{"compound": "tetragonal WO3", "space_group": "P4/ncc", "system": "Co_W defect, on 1 of 8 sublattice sites", "method": "r2SCAN+rVV10", "energy of substitution [eV]": 9.08}
{"compound": "CuGePSe", "space_group": "R3m", "system": "As substituting for Se, 1 in 13", "method": "SevenNet-0 (machine-learned potential)", "energy of substitution [eV]": 0.69}
{"compound": "SnPtS3Te", "space_group": "Cm", "system": "Bi substituting for Te (site 1 of 2), 1 in 4", "method": "DFT-LDA", "remark": "doubtful: it includes the strain energy of another functional's geometry", "energy of substitution [eV]": 0.31}
{"compound": "HgZnO2", "space_group": "I-42d", "system": "In_Hg defect, on 1 of 8 sublattice sites", "method": "vdW-DF-C09", "remark": "doubtful: it includes the strain energy of another functional's geometry", "energy of substitution [eV]": -2.39}